Simulation summary

## bare TiSi$_{2}$ (001) substrate (C54 phase), S atom (bonded to C, and to Si and Ti of the surface) of intact adsorbed COS, adsorption density 0.64 nm⁻²
RPBE ΔSCF on r2SCAN+rVV10 geometries results
remark: not checked against measurements; the thin slab distorts; the surface is metastable, as it has a lower form; partly dissociated, with a bond stretched by over 18%
core-level S 2p3/2 binding-energy shift (relative to S bonded to C in gaseous COS, after adding the adsorbate-free surface's work function): -4.67 eV

## hydroxylated (0001) surface of wurtzite ZnO with 5.6 bridging OH groups per nm², S atom (in SH; bonded to H, and to Zn of the surface) of the adsorbed product of the step OH* + H2S → SH* + H2O, adsorption density 0.92 nm⁻²
r2SCAN ΔSCF on r2SCAN+rVV10 geometries results
remark: not checked against measurements; the slab has an unscreened polarization field; the product may have lower forms
core-level S 2p3/2 binding-energy shift (relative to S bonded to 2 H in gaseous H2S): -5.30 eV
initial-state part of the S 2p3/2 shift (relative to S bonded to 2 H in gaseous H2S): -2.75 eV
final-state (screening) part of the S 2p3/2 shift (relative to S bonded to 2 H in gaseous H2S): -2.55 eV

## hydroxylated bixbyite Y2O3(111), with 3.1 bridging OH per nm², S atom (in C2H5S; bonded to C, and to 2 Y of the surface) of reacted EtSH (split into C2H5S (on Y) and H (on O)), coverage 0.52 per nm²
r2SCAN ΔSCF on r2SCAN+rVV10 geometries results
remark: not checked against measurements; other products may be lower
core-level S 2p3/2 binding-energy shift (relative to S bonded to H and C in gaseous EtSH): -3.87 eV
initial-state part of the S 2p3/2 shift (relative to S bonded to H and C in gaseous EtSH): -1.85 eV
final-state (screening) part of the S 2p3/2 shift (relative to S bonded to H and C in gaseous EtSH): -2.02 eV